Computed values

compound, space group, functional, result
Ba3ZnIrO6, C2/c, r²SCAN, electric field gradient (EFG) V_zz at iridium nuclei 23.6 ×10²¹ V/m²; Ir-site field-gradient asymmetry parameter 0.97
La2Fe7, "R-3m, #166", r²SCAN+SOC, magneto-crystalline anisotropy energy density K_MCA -2.12 MJ/m³; E_MCA -0.28 meV per magnetic atom